First-principles data

AlInNaK (I-4m2) by PET-MAD-S 1.6 (machine-learned potential) → enthalpy of mixing ΔH_mix from the F-43m end members Na2InAl and K2InAl 28.52 meV per atom